Relaxed structures from a DFT study of these cases:
- a 2-atom Re cluster on hydroxylated α-Al2O3(0001), with 15.3 bridging OH per nm²
- a single Re adatom on hydroxylated α-Al2O3(0001), with 15.3 bridging OH per nm²
- a 3-atom Re cluster on hydroxylated α-Al2O3(0001), with 15.3 bridging OH per nm²
- a 4-atom Re cluster on hydroxylated α-Al2O3(0001), with 15.3 bridging OH per nm²
- a 5-atom Re cluster on hydroxylated α-Al2O3(0001), with 15.3 bridging OH per nm²
- a 6-atom Re cluster on hydroxylated α-Al2O3(0001), with 15.3 bridging OH per nm²

They can include metastable forms and reference structures, such as a clean host or a free molecule. Learned potentials proposed many of the starting structures, and made any amorphous part.

A slab (Al49H21O84Re5, net moment 3 μB), relaxed in r2SCAN+rVV10 with the first 35 atoms held:
159
Lattice="12.5758 0 0 -6.2879 10.891 0 0 0 26" pbc="T T F"
Al 0.001 0 2
Al 8.085 1.556 2
Al 3.594 3.112 2
Al -0.897 4.668 2
Al 7.187 6.224 2
Al 2.696 7.78 2
Al -1.796 9.336 2
O 11.002 0.59 2.137
O 1.299 1.069 2.137
O 3.871 1.453 2.137
O 6.511 2.146 2.137
O 9.383 2.625 2.137
O -0.621 3.009 2.137
O 2.019 3.702 2.137
O 4.892 4.181 2.137
O 7.464 4.565 2.137
O -2.472 5.258 2.137
O 0.401 5.737 2.137
O 2.972 6.121 2.137
O 5.612 6.814 2.137
O -4.091 7.293 2.137
O -1.519 7.677 2.137
O 1.121 8.369 2.137
O 3.994 8.848 2.137
O 6.565 9.233 2.137
O -3.37 9.925 2.137
O -0.498 10.404 2.137
O 2.074 10.788 2.137
Al 5.39 1.038 3.002
Al 0.899 2.594 3.002
Al 8.984 4.149 3.002
Al 4.492 5.705 3.002
Al 0.001 7.261 3.002
Al -4.49 8.817 3.002
Al 3.594 10.373 3.002
Al 2.695 0.518 3.284
Al 10.781 2.074 3.283
Al 6.289 3.628 3.277
Al 1.796 5.188 3.281
Al -2.69 6.744 3.279
Al 5.388 8.302 3.28
Al 0.898 9.853 3.283
O 4.277 0.06 4.28
O 6.789 0.559 4.282
O 9.599 0.935 4.286
O -0.216 1.621 4.285
O 2.295 2.115 4.279
O 5.108 2.486 4.276
O 7.871 3.174 4.282
O 10.382 3.667 4.282
O 0.616 4.043 4.282
O 3.373 4.734 4.272
O 5.89 5.231 4.271
O 8.701 5.601 4.271
O -1.111 6.287 4.279
O 1.399 6.783 4.276
O 4.206 7.157 4.281
O 6.97 7.849 4.274
O -3.092 8.338 4.278
O -0.283 8.711 4.278
O 2.479 9.404 4.281
O 4.994 9.896 4.283
O -4.778 10.267 4.286
Al 3.591 3.111 5.141
Al 7.189 6.227 5.115
Al -0.002 0.004 5.165
Al 8.088 1.55 5.157
Al -0.891 4.667 5.156
Al 2.688 7.781 5.157
Al -1.791 9.327 5.158
Al 5.383 1.022 5.61
Al 0.896 2.593 5.625
Al 8.994 4.146 5.604
Al 4.477 5.718 5.604
Al 0.005 7.257 5.619
Al -4.49 8.826 5.608
Al 3.589 10.377 5.619
O 3.861 1.666 6.449
O 4.694 4.073 6.421
O 7.457 4.776 6.434
O 8.359 0.126 6.475
O 11.186 0.479 6.478
O 1.113 0.957 6.477
O 6.701 2.031 6.47
O 9.181 2.528 6.497
O -0.624 3.229 6.476
O 2.205 3.591 6.482
O -2.279 5.149 6.451
O 0.226 5.627 6.475
O 2.965 6.338 6.463
O 5.81 6.725 6.461
O 8.304 7.19 6.452
O -1.517 7.898 6.464
O 1.309 8.252 6.47
O 3.804 8.74 6.457
O 6.567 9.444 6.486
O -3.183 9.807 6.47
O -0.678 10.293 6.471
Al 6.251 3.611 7.305
Al 2.7 0.503 7.405
Al 10.782 2.072 7.419
Al 1.807 5.182 7.426
Al -2.67 6.739 7.394
Al 5.366 8.317 7.385
Al 0.907 9.843 7.407
Al 7.213 6.235 7.642
Al -0.014 0.024 7.749
Al 8.053 1.571 7.744
Al 3.574 3.09 7.709
Al -0.914 4.686 7.725
Al 2.692 7.782 7.733
Al -1.811 9.349 7.737
O 5.132 2.658 8.52
O 6.032 5.109 8.504
O 8.718 5.753 8.509
O 4.259 7.325 8.547
O 6.93 0.452 8.613
O 9.587 1.125 8.595
O -0.433 1.539 8.641
O 2.455 1.98 8.617
O 10.501 3.574 8.588
H 8.496 3.699 8.585
O 0.614 4.218 8.601
O 3.246 4.644 8.567
H 5.11 5.444 8.571
O -1.314 6.208 8.617
O 1.572 6.661 8.628
O -2.959 8.217 8.597
H 7.6 8.371 8.647
O -0.271 8.873 8.573
O 2.276 9.309 8.619
O 5.132 9.776 8.584
O -4.765 10.418 8.583
O -2.216 10.868 8.624
H 4.817 0.599 8.674
H 0.308 2.165 8.698
O 7.668 3.178 8.683
H -0.57 6.831 8.657
O 6.836 7.749 8.69
H 3.024 9.926 8.661
H 7.237 0.212 9.491
H 9.759 1.323 9.516
H 2.828 1.732 9.468
H 5.21 2.931 9.467
H -1.832 3.384 9.496
H 0.697 4.505 9.511
H 3.304 4.7 9.533
H 8.797 5.897 9.468
H 1.885 6.509 9.525
H 4.354 7.392 9.522
H -2.67 7.939 9.471
H -0.104 9.078 9.493
H 5.257 9.548 9.51
H -4.594 10.661 9.493
Re 6.803 4.447 10.45
Re 6.573 7.008 10.792
Re 5.14 4.188 11.916
Re 4.853 6.522 12.152
Re 7.322 5.563 12.445

A slab (Al49H21O84Re5, net moment 3 μB), relaxed in r2SCAN+rVV10 with the first 35 atoms held:
159
Lattice="12.5758 0 0 -6.2879 10.891 0 0 0 26" pbc="T T F"
Al 0.001 0 2
Al 8.085 1.556 2
Al 3.594 3.112 2
Al -0.897 4.668 2
Al 7.187 6.224 2
Al 2.696 7.78 2
Al -1.796 9.336 2
O 11.002 0.59 2.137
O 1.299 1.069 2.137
O 3.871 1.453 2.137
O 6.511 2.146 2.137
O 9.383 2.625 2.137
O -0.621 3.009 2.137
O 2.019 3.702 2.137
O 4.892 4.181 2.137
O 7.464 4.565 2.137
O -2.472 5.258 2.137
O 0.401 5.737 2.137
O 2.972 6.121 2.137
O 5.612 6.814 2.137
O -4.091 7.293 2.137
O -1.519 7.677 2.137
O 1.121 8.369 2.137
O 3.994 8.848 2.137
O 6.565 9.233 2.137
O -3.37 9.925 2.137
O -0.498 10.404 2.137
O 2.074 10.788 2.137
Al 5.39 1.038 3.002
Al 0.899 2.594 3.002
Al 8.984 4.149 3.002
Al 4.492 5.705 3.002
Al 0.001 7.261 3.002
Al -4.49 8.817 3.002
Al 3.594 10.373 3.002
Al 2.695 0.518 3.284
Al 10.779 2.071 3.281
Al 6.29 3.63 3.282
Al 1.8 5.188 3.276
Al -2.696 6.744 3.278
Al 5.391 8.3 3.284
Al 0.899 9.855 3.283
O 4.273 0.066 4.285
O 6.787 0.557 4.279
O 9.598 0.932 4.279
O -0.214 1.619 4.277
O 2.296 2.118 4.282
O 5.106 2.49 4.281
O 7.867 3.177 4.28
O 10.377 3.674 4.272
O 0.62 4.045 4.271
O 3.381 4.731 4.28
O 5.891 5.225 4.283
O 8.697 5.601 4.28
O -1.116 6.29 4.268
O 1.401 6.781 4.276
O 4.21 7.155 4.278
O 6.97 7.845 4.282
O -3.091 8.337 4.283
O -0.289 8.71 4.283
O 2.481 9.401 4.278
O 4.994 9.895 4.282
O -4.774 10.266 4.281
Al 3.597 3.11 5.147
Al -0.895 4.667 5.11
Al 2.7 7.782 5.15
Al 8.085 1.551 5.157
Al 7.188 6.225 5.157
Al -1.802 9.336 5.163
Al -6.286 10.89 5.161
Al 5.387 1.031 5.62
Al 0.896 2.582 5.612
Al 8.972 4.144 5.612
Al 4.503 5.705 5.609
Al -0.003 7.274 5.603
Al -4.497 8.825 5.617
Al 3.595 10.372 5.621
O -0.643 3.223 6.426
O 0.194 5.631 6.439
O 1.315 8.257 6.45
O 8.361 0.116 6.468
O 11.187 0.48 6.48
O 1.111 0.956 6.464
O 3.86 1.675 6.464
O 6.693 2.03 6.466
O 9.19 2.514 6.459
O 2.21 3.614 6.469
O 4.705 4.078 6.488
O 7.463 4.79 6.469
O -2.292 5.172 6.456
O 2.983 6.331 6.456
O 5.8 6.699 6.474
O 8.293 7.19 6.467
O -1.518 7.873 6.484
O 3.814 8.735 6.468
O 6.565 9.456 6.474
O -3.186 9.802 6.484
O -0.685 10.284 6.468
Al 1.783 5.215 7.32
Al 2.689 0.517 7.43
Al 10.756 2.06 7.412
Al 6.307 3.626 7.407
Al -2.726 6.746 7.373
Al 5.397 8.295 7.41
Al 0.905 9.843 7.399
Al -0.95 4.643 7.633
Al 12.562 0.018 7.739
Al 8.053 1.562 7.732
Al 3.608 3.103 7.712
Al 7.166 6.24 7.738
Al 2.685 7.802 7.726
Al -1.808 9.352 7.744
O 10.506 3.561 8.55
O 0.618 4.216 8.521
O 1.543 6.646 8.521
O 6.921 0.431 8.602
O 9.581 1.108 8.602
O -0.396 1.573 8.568
O 2.42 2.05 8.555
O 5.135 2.645 8.559
O 7.667 3.093 8.623
H 0.803 3.252 8.569
O 6.041 5.111 8.619
O 8.73 5.771 8.562
H -0.517 6.816 8.632
O 4.215 7.303 8.57
O 6.768 7.76 8.632
O -2.893 8.173 8.618
O -0.263 8.849 8.561
O 2.269 9.31 8.624
O 5.139 9.774 8.612
O -4.77 10.447 8.603
O -2.23 10.866 8.628
H 4.8 0.597 8.692
H 8.438 3.685 8.653
O 3.231 4.639 8.714
H 3.966 5.292 8.673
H 7.505 8.39 8.681
H 3.014 9.933 8.686
O -1.178 6.103 8.763
H 7.266 0.169 9.46
H 9.703 1.421 9.504
H -0.45 1.709 9.53
H 2.43 1.991 9.532
H 5.302 2.748 9.496
H -1.789 3.456 9.491
H 6.386 4.835 9.473
H 8.894 5.964 9.486
H 1.707 6.425 9.468
H 4.343 7.51 9.498
H -2.57 7.937 9.491
H -0.061 9.002 9.485
H 5.466 9.513 9.476
H -4.6 10.733 9.504
Re 0.015 5.025 10.504
Re 2.454 4.404 10.786
Re -0.546 3.374 11.949
Re 1.679 2.751 12.187
Re 1.179 5.25 12.539

A slab (Al49H21O84Re5, net moment 1 μB), relaxed in r2SCAN+rVV10 with the first 35 atoms held:
159
Lattice="12.5758 0 0 -6.2879 10.891 0 0 0 26" pbc="T T F"
Al 0.001 0 2
Al 8.085 1.556 2
Al 3.594 3.112 2
Al -0.897 4.668 2
Al 7.187 6.224 2
Al 2.696 7.78 2
Al -1.796 9.336 2
O 11.002 0.59 2.137
O 1.299 1.069 2.137
O 3.871 1.453 2.137
O 6.511 2.146 2.137
O 9.383 2.625 2.137
O -0.621 3.009 2.137
O 2.019 3.702 2.137
O 4.892 4.181 2.137
O 7.464 4.565 2.137
O -2.472 5.258 2.137
O 0.401 5.737 2.137
O 2.972 6.121 2.137
O 5.612 6.814 2.137
O -4.091 7.293 2.137
O -1.519 7.677 2.137
O 1.121 8.369 2.137
O 3.994 8.848 2.137
O 6.565 9.233 2.137
O -3.37 9.925 2.137
O -0.498 10.404 2.137
O 2.074 10.788 2.137
Al 5.39 1.038 3.002
Al 0.899 2.594 3.002
Al 8.984 4.149 3.002
Al 4.492 5.705 3.002
Al 0.001 7.261 3.002
Al -4.49 8.817 3.002
Al 3.594 10.373 3.002
Al 2.695 0.518 3.283
Al 10.782 2.074 3.283
Al 6.289 3.629 3.276
Al 1.796 5.186 3.279
Al -2.693 6.744 3.281
Al 5.392 8.302 3.281
Al 0.897 9.854 3.28
O 4.278 0.066 4.277
O 6.791 0.556 4.27
O 9.601 0.932 4.283
O -0.217 1.621 4.285
O 2.293 2.119 4.28
O 5.106 2.494 4.275
O 7.875 3.177 4.277
O 10.382 3.668 4.281
O 0.616 4.044 4.284
O 3.37 4.738 4.275
O 5.89 5.23 4.274
O 8.7 5.598 4.276
O -1.114 6.288 4.278
O 1.401 6.781 4.281
O 4.202 7.156 4.287
O 6.97 7.845 4.28
O -3.09 8.339 4.277
O -0.282 8.709 4.276
O 2.482 9.401 4.284
O 4.992 9.892 4.285
O -4.775 10.269 4.278
Al 8.089 1.548 5.145
Al 3.587 3.113 5.147
Al 7.191 6.225 5.142
Al 0.005 0 5.162
Al -0.898 4.667 5.152
Al 2.685 7.785 5.152
Al -1.792 9.335 5.157
Al 5.388 1.026 5.61
Al 0.895 2.591 5.625
Al 8.992 4.144 5.608
Al 4.481 5.725 5.592
Al -0.004 7.268 5.609
Al -4.481 8.821 5.615
Al 3.596 10.369 5.623
O 3.869 1.683 6.443
O 6.716 2.039 6.426
O 4.679 4.106 6.435
O 8.361 0.114 6.471
O 11.186 0.47 6.482
O 1.113 0.964 6.474
O 9.192 2.523 6.487
O -0.627 3.23 6.475
O 2.207 3.596 6.496
O 7.463 4.778 6.455
O -2.288 5.147 6.463
O 0.202 5.629 6.456
O 2.966 6.321 6.494
O 5.802 6.691 6.47
O 8.314 7.177 6.455
O -1.513 7.902 6.465
O 1.313 8.256 6.465
O 3.819 8.722 6.478
O 6.573 9.455 6.464
O -3.181 9.818 6.462
O -0.672 10.291 6.456
Al 6.252 3.621 7.268
Al 2.699 0.524 7.409
Al 10.782 2.064 7.419
Al 1.738 5.169 7.372
Al -2.67 6.752 7.407
Al 5.422 8.291 7.381
Al 0.904 9.848 7.423
Al 12.56 0.012 7.745
Al 8.065 1.564 7.717
Al 3.637 3.096 7.73
Al -0.948 4.678 7.725
Al 7.236 6.236 7.709
Al 2.684 7.795 7.718
Al -1.811 9.369 7.727
O 5.2 2.746 8.51
O 6.922 0.462 8.564
O 9.59 1.109 8.584
O -0.43 1.532 8.638
O 2.481 2.021 8.613
O 10.507 3.556 8.613
O 0.6 4.22 8.586
O 6.136 5.1 8.64
H 3.717 5.481 8.563
O 8.746 5.753 8.553
O -1.305 6.212 8.621
O 1.537 6.666 8.575
H -0.56 6.835 8.636
O 4.23 7.231 8.594
O 6.773 7.74 8.602
O -2.948 8.233 8.589
O -0.277 8.887 8.584
O 2.283 9.292 8.634
O 5.143 9.741 8.607
O -4.763 10.45 8.586
O -2.213 10.89 8.594
H 4.795 0.645 8.689
H 0.327 2.138 8.694
O 7.642 3.122 8.652
H 8.406 3.731 8.722
O 3.18 4.672 8.707
H 7.516 8.363 8.68
H 3.01 9.934 8.695
H 5.389 5.665 8.888
H 6.997 0.423 9.522
H 9.715 1.318 9.511
H 2.833 1.777 9.486
H -1.747 3.305 9.482
H 0.672 4.512 9.495
H 8.828 5.905 9.497
H 1.704 6.544 9.512
H 4.361 7.513 9.506
H -2.647 7.989 9.467
H -0.13 9.162 9.491
H 5.501 9.488 9.462
H -4.563 10.69 9.493
Re 6.095 3.46 10.206
Re 3.652 4.33 10.853
H 3.442 0.883 11.437
Re 4.329 2.35 11.725
Re 5.47 5.083 12.06
Re 6.488 2.987 12.423

A slab (Al49H21O84Re5, net moment 3 μB), relaxed in PBEsol with the first 35 atoms held:
159
Lattice="12.5758 0 0 -6.2879 10.891 0 0 0 26" pbc="T T F"
Al 0.001 0 2
Al 8.085 1.556 2
Al 3.594 3.112 2
Al -0.897 4.668 2
Al 7.187 6.224 2
Al 2.696 7.78 2
Al -1.796 9.336 2
O 11.002 0.59 2.137
O 1.299 1.069 2.137
O 3.871 1.453 2.137
O 6.511 2.146 2.137
O 9.383 2.625 2.137
O -0.621 3.009 2.137
O 2.019 3.702 2.137
O 4.892 4.181 2.137
O 7.464 4.565 2.137
O -2.472 5.258 2.137
O 0.401 5.737 2.137
O 2.972 6.121 2.137
O 5.612 6.814 2.137
O -4.091 7.293 2.137
O -1.519 7.677 2.137
O 1.121 8.369 2.137
O 3.994 8.848 2.137
O 6.565 9.233 2.137
O -3.37 9.925 2.137
O -0.498 10.404 2.137
O 2.074 10.788 2.137
Al 5.39 1.038 3.002
Al 0.899 2.594 3.002
Al 8.984 4.149 3.002
Al 4.492 5.705 3.002
Al 0.001 7.261 3.002
Al -4.49 8.817 3.002
Al 3.594 10.373 3.002
Al 2.695 0.518 3.295
Al 10.782 2.074 3.295
Al 6.289 3.628 3.288
Al 1.796 5.188 3.293
Al -2.69 6.744 3.291
Al 5.388 8.302 3.292
Al 0.898 9.853 3.295
O 4.276 0.062 4.29
O 6.788 0.558 4.292
O 9.602 0.936 4.295
O -0.217 1.624 4.295
O 2.293 2.113 4.289
O 5.112 2.485 4.286
O 7.869 3.175 4.292
O 10.38 3.666 4.293
O 0.619 4.043 4.293
O 3.371 4.736 4.281
O 5.887 5.228 4.28
O 8.704 5.6 4.28
O -1.112 6.289 4.29
O 1.398 6.781 4.286
O 4.208 7.157 4.29
O 6.97 7.852 4.282
O -3.093 8.336 4.286
O -0.279 8.71 4.288
O 2.477 9.406 4.291
O 4.992 9.893 4.293
O -4.775 10.268 4.295
Al 7.188 6.226 5.128
Al -0.002 0.003 5.178
Al 8.089 1.55 5.17
Al 3.59 3.112 5.153
Al -0.891 4.667 5.169
Al 2.688 7.78 5.17
Al -1.79 9.327 5.17
Al 5.383 1.022 5.622
Al 0.895 2.593 5.638
Al 8.993 4.148 5.618
Al 4.478 5.719 5.616
Al 0.005 7.256 5.631
Al -4.491 8.825 5.621
Al 3.589 10.376 5.631
O 4.691 4.07 6.436
O 8.358 0.127 6.491
O 11.185 0.478 6.497
O 1.112 0.957 6.495
O 3.861 1.665 6.466
O 6.702 2.03 6.493
O 9.177 2.53 6.52
O -0.626 3.231 6.493
O 2.204 3.59 6.506
O 7.455 4.776 6.451
O -2.281 5.151 6.473
O 0.227 5.627 6.495
O 2.964 6.337 6.483
O 5.812 6.728 6.472
O 8.308 7.187 6.469
O -1.516 7.901 6.483
O 1.31 8.251 6.49
O 3.803 8.738 6.477
O 6.566 9.445 6.501
O -3.181 9.808 6.486
O -0.676 10.293 6.489
Al 6.247 3.613 7.325
Al 2.697 0.501 7.423
Al 10.781 2.072 7.438
Al -2.67 6.742 7.422
Al 5.366 8.317 7.408
Al 0.91 9.842 7.427
Al 1.807 5.181 7.452
Al 3.576 3.086 7.736
Al 7.213 6.239 7.669
Al 12.558 0.022 7.777
Al 8.05 1.574 7.773
Al -0.917 4.691 7.75
Al 2.692 7.781 7.762
Al -1.811 9.352 7.762
O 6.01 5.112 8.514
O 8.716 5.743 8.546
O 6.925 0.448 8.65
O 9.588 1.114 8.624
O 5.138 2.646 8.556
O 10.487 3.575 8.618
H 8.52 3.722 8.623
O 0.613 4.204 8.634
O 3.258 4.648 8.6
H 5.074 5.463 8.571
O -1.308 6.22 8.65
O 4.265 7.306 8.575
O -2.969 8.221 8.626
O -0.268 8.857 8.6
O 5.119 9.773 8.618
O -4.762 10.399 8.603
H 4.838 0.62 8.685
O -0.431 1.549 8.672
O 2.447 1.974 8.652
H 0.322 2.185 8.716
O 7.673 3.197 8.728
O 1.567 6.656 8.667
H -0.554 6.856 8.672
O 6.841 7.758 8.714
H 7.613 8.397 8.677
O 2.281 9.316 8.652
H 3.051 9.932 8.678
O -2.21 10.88 8.656
H 7.298 0.17 9.502
H 9.772 1.333 9.548
H 2.874 1.673 9.472
H 5.221 2.982 9.504
H -1.793 3.352 9.515
H 0.692 4.543 9.538
H 8.744 5.898 9.522
H -2.655 7.914 9.494
H -0.101 9.099 9.522
H 5.308 9.497 9.535
H -4.593 10.643 9.524
H 3.351 4.706 9.578
H 1.932 6.488 9.554
H 4.379 7.378 9.566
Re 6.79 4.46 10.434
Re 6.533 7.031 10.803
Re 5.128 4.252 11.937
Re 4.823 6.557 12.195
Re 7.259 5.559 12.446

A slab (Al49H21O84Re5, net moment 3 μB), relaxed in rev-vdW-DF2 with the first 35 atoms held:
159
Lattice="12.5758 0 0 -6.2879 10.891 0 0 0 26" pbc="T T F"
Al 0.001 0 2
Al 8.085 1.556 2
Al 3.594 3.112 2
Al -0.897 4.668 2
Al 7.187 6.224 2
Al 2.696 7.78 2
Al -1.796 9.336 2
O 11.002 0.59 2.137
O 1.299 1.069 2.137
O 3.871 1.453 2.137
O 6.511 2.146 2.137
O 9.383 2.625 2.137
O -0.621 3.009 2.137
O 2.019 3.702 2.137
O 4.892 4.181 2.137
O 7.464 4.565 2.137
O -2.472 5.258 2.137
O 0.401 5.737 2.137
O 2.972 6.121 2.137
O 5.612 6.814 2.137
O -4.091 7.293 2.137
O -1.519 7.677 2.137
O 1.121 8.369 2.137
O 3.994 8.848 2.137
O 6.565 9.233 2.137
O -3.37 9.925 2.137
O -0.498 10.404 2.137
O 2.074 10.788 2.137
Al 5.39 1.038 3.002
Al 0.899 2.594 3.002
Al 8.984 4.149 3.002
Al 4.492 5.705 3.002
Al 0.001 7.261 3.002
Al -4.49 8.817 3.002
Al 3.594 10.373 3.002
Al 2.695 0.518 3.303
Al 10.781 2.074 3.303
Al 6.289 3.628 3.297
Al 1.796 5.188 3.301
Al -2.69 6.744 3.299
Al 5.388 8.302 3.3
Al 0.898 9.853 3.303
O 4.275 0.061 4.3
O 6.789 0.557 4.302
O 9.601 0.937 4.306
O -0.218 1.622 4.305
O 2.295 2.112 4.298
O 5.11 2.487 4.296
O 7.869 3.174 4.302
O 10.382 3.665 4.302
O 0.618 4.044 4.302
O 3.371 4.735 4.291
O 5.889 5.228 4.29
O 8.704 5.602 4.29
O -1.113 6.288 4.3
O 1.399 6.781 4.296
O 4.207 7.158 4.3
O 6.968 7.85 4.293
O -3.092 8.336 4.297
O -0.28 8.712 4.298
O 2.476 9.406 4.301
O 4.994 9.894 4.302
O -4.775 10.269 4.305
Al 7.189 6.226 5.143
Al -0.002 0.003 5.192
Al 8.088 1.551 5.185
Al 3.591 3.111 5.167
Al -0.892 4.667 5.184
Al 2.688 7.782 5.184
Al -1.791 9.327 5.186
Al 5.383 1.022 5.639
Al 8.994 4.147 5.633
Al 4.478 5.719 5.632
Al 0.005 7.257 5.647
Al -4.49 8.825 5.638
Al 3.589 10.377 5.648
Al 0.895 2.592 5.653
O 8.358 0.126 6.514
O 11.184 0.48 6.517
O 1.114 0.957 6.516
O 3.86 1.664 6.488
O 6.7 2.034 6.51
O 9.182 2.529 6.538
O -0.626 3.228 6.515
O 2.203 3.592 6.523
O 4.692 4.073 6.46
O 7.456 4.776 6.473
O -2.281 5.151 6.492
O 0.228 5.627 6.515
O 2.963 6.336 6.503
O 5.809 6.727 6.496
O 8.308 7.189 6.491
O -1.516 7.898 6.504
O 1.309 8.253 6.51
O 3.806 8.739 6.497
O 6.566 9.443 6.522
O -3.183 9.809 6.508
O -0.674 10.293 6.51
Al 6.25 3.616 7.354
Al -2.67 6.74 7.445
Al 5.368 8.316 7.434
Al 2.698 0.501 7.452
Al 10.782 2.071 7.466
Al 1.806 5.182 7.474
Al 0.91 9.843 7.455
Al 7.211 6.239 7.697
Al 12.559 0.021 7.803
Al 8.051 1.575 7.799
Al 3.574 3.088 7.759
Al -0.915 4.688 7.777
Al 2.693 7.782 7.786
Al -1.81 9.351 7.789
O 5.135 2.646 8.583
O 10.489 3.576 8.649
O 3.259 4.652 8.627
O 6.019 5.112 8.56
H 5.088 5.462 8.62
O 8.718 5.744 8.573
O 4.262 7.307 8.607
O -0.268 8.861 8.633
O 5.122 9.774 8.65
O -4.763 10.402 8.636
O 6.921 0.455 8.678
H 4.835 0.614 8.729
O 9.589 1.113 8.654
O -0.427 1.545 8.703
O 2.443 1.982 8.68
O 7.675 3.19 8.747
H 8.514 3.72 8.65
O 0.615 4.206 8.664
O -1.309 6.215 8.681
O 1.561 6.662 8.69
H -0.555 6.846 8.717
O 6.838 7.752 8.747
O -2.968 8.222 8.657
H 7.605 8.39 8.711
O 2.284 9.313 8.683
H 3.045 9.933 8.725
O -2.21 10.877 8.687
H 0.324 2.178 8.759
H 2.833 1.705 9.527
H 5.217 2.945 9.534
H 8.783 5.903 9.541
H -2.669 7.939 9.537
H 7.252 0.205 9.556
H 9.766 1.319 9.583
H -1.822 3.374 9.56
H 0.689 4.516 9.579
H 3.296 4.69 9.605
H 1.886 6.509 9.593
H 4.359 7.41 9.59
H -0.104 9.085 9.56
H 5.306 9.528 9.575
H -4.598 10.63 9.562
Re 6.793 4.451 10.519
Re 6.551 7.055 10.892
Re 5.135 4.241 12.026
Re 4.838 6.571 12.282
Re 7.311 5.572 12.522

A slab (Al49H21O84Re6, net moment 2 μB), relaxed in r2SCAN+rVV10 with the first 35 atoms held:
160
Lattice="12.5758 0 0 -6.2879 10.891 0 0 0 26" pbc="T T F"
Al 0.001 0 2
Al 8.085 1.556 2
Al 3.594 3.112 2
Al -0.897 4.668 2
Al 7.187 6.224 2
Al 2.696 7.78 2
Al -1.796 9.336 2
O 11.002 0.59 2.137
O 1.299 1.069 2.137
O 3.871 1.453 2.137
O 6.511 2.146 2.137
O 9.383 2.625 2.137
O -0.621 3.009 2.137
O 2.019 3.702 2.137
O 4.892 4.181 2.137
O 7.464 4.565 2.137
O -2.472 5.258 2.137
O 0.401 5.737 2.137
O 2.972 6.121 2.137
O 5.612 6.814 2.137
O -4.091 7.293 2.137
O -1.519 7.677 2.137
O 1.121 8.369 2.137
O 3.994 8.848 2.137
O 6.565 9.233 2.137
O -3.37 9.925 2.137
O -0.498 10.404 2.137
O 2.074 10.788 2.137
Al 5.39 1.038 3.002
Al 0.899 2.594 3.002
Al 8.984 4.149 3.002
Al 4.492 5.705 3.002
Al 0.001 7.261 3.002
Al -4.49 8.817 3.002
Al 3.594 10.373 3.002
Al 2.696 0.519 3.281
Al 10.781 2.075 3.281
Al 6.289 3.629 3.279
Al 1.796 5.188 3.281
Al -2.691 6.743 3.279
Al 5.388 8.301 3.279
Al 0.899 9.853 3.28
O 4.275 0.062 4.281
O 6.788 0.558 4.277
O 9.598 0.934 4.279
O -0.214 1.624 4.282
O 2.297 2.116 4.282
O 5.107 2.488 4.278
O 7.869 3.177 4.281
O 10.383 3.669 4.278
O 0.618 4.044 4.282
O 3.378 4.731 4.281
O 5.887 5.229 4.279
O 8.699 5.6 4.276
O -1.112 6.288 4.279
O 1.399 6.782 4.274
O 4.209 7.155 4.282
O 6.969 7.848 4.278
O -3.094 8.338 4.277
O -0.284 8.71 4.278
O 2.478 9.403 4.275
O 4.995 9.897 4.279
O -4.776 10.268 4.283
Al 3.595 3.109 5.148
Al 7.189 6.225 5.129
Al 2.688 7.781 5.15
Al -0.001 0.006 5.158
Al 8.086 1.552 5.154
Al -0.895 4.666 5.154
Al -1.792 9.328 5.157
Al 5.387 1.024 5.608
Al 0.899 2.596 5.62
Al 8.986 4.146 5.611
Al 4.482 5.71 5.61
Al 0.001 7.258 5.617
Al -4.489 8.822 5.603
Al 3.588 10.383 5.61
O 7.444 4.781 6.449
O 3.801 8.745 6.44
O 8.36 0.123 6.465
O 11.191 0.485 6.466
O 1.117 0.961 6.473
O 3.866 1.669 6.457
O 6.696 2.023 6.459
O 9.193 2.521 6.471
O -0.618 3.232 6.471
O 2.207 3.592 6.486
O 4.705 4.072 6.464
O -2.282 5.145 6.453
O 0.224 5.63 6.471
O 2.963 6.336 6.458
O 5.812 6.721 6.475
O 8.296 7.19 6.457
O -1.523 7.895 6.463
O 1.309 8.254 6.463
O 6.568 9.451 6.477
O -3.186 9.809 6.466
O -0.682 10.291 6.467
Al 2.701 0.503 7.394
Al 10.78 2.077 7.407
Al 6.287 3.597 7.359
Al 1.8 5.191 7.417
Al -2.682 6.73 7.404
Al 5.362 8.332 7.361
Al 0.906 9.845 7.398
Al -0.016 0.033 7.741
Al 8.064 1.577 7.733
Al 3.573 3.096 7.715
Al -0.917 4.687 7.72
Al 7.199 6.231 7.671
Al 2.692 7.789 7.723
Al -1.812 9.339 7.733
O 5.122 2.643 8.546
H 5.081 5.459 8.519
O 8.705 5.744 8.511
O 4.27 7.338 8.502
H 7.635 8.438 8.532
O 6.936 0.445 8.609
H 4.836 0.574 8.647
O 9.597 1.115 8.583
O -0.427 1.544 8.638
O 2.456 1.981 8.623
O 7.633 3.123 8.618
O -2.057 3.565 8.592
O 0.614 4.233 8.61
O 3.243 4.652 8.578
O 6.001 5.117 8.598
O -1.317 6.207 8.616
O 1.579 6.668 8.625
O -2.964 8.218 8.59
O -0.271 8.87 8.567
O 2.28 9.315 8.611
O 5.125 9.788 8.566
H 3.027 9.935 8.643
O -4.765 10.426 8.578
O -2.215 10.864 8.623
H 0.314 2.17 8.694
H 8.39 3.737 8.653
H -0.582 6.841 8.654
O 6.874 7.824 8.668
H 7.293 0.172 9.458
H 9.759 1.352 9.497
H 2.838 1.684 9.453
H 5.321 2.763 9.476
H -1.75 3.339 9.472
H 0.655 4.59 9.499
H 3.151 4.677 9.536
H 8.735 5.909 9.472
H 1.89 6.551 9.53
H 4.437 7.355 9.468
H -2.735 7.951 9.487
H -0.109 9.075 9.489
H 5.2 9.581 9.504
H -4.603 10.665 9.492
Re 6.337 5.139 10.763
Re 6.748 7.477 10.804
Re 4.773 6.594 11.896
Re 8.111 6.016 12.171
Re 6.138 5.098 13.229
Re 6.557 7.451 13.282
